amorphous InGaZnO4 (cooled at 3 K/ps), O atom (neighbours Ga at 1.74 Å (which has 3 O), Zn at 1.95 Å (4 O), Zn at 2.00 Å (4 O); 3.03 Å from the defect) at an O vacancy (charge +2; the missing O was bonded to 1 In, 1 Ga and 1 Zn; nearest metals Zn at 2.2 Å, Ga at 2.5 Å, In at 2.7 Å, Ga at 3.2 Å and In at 3.4 Å)
functional: r²SCAN
remark: not checked against measurements; a learned potential made the glass; without the cell's charged background, about 0.2 eV higher per unit of positive charge; with the core hole its sign may differ
initial-state O 1s core-level shift (CLS) from the mean O binding energy in the defect-free film: 0.42 eV
initial-state oxygen 1s core-electron binding energy minus that of the same atom without the defect: 0.86 eV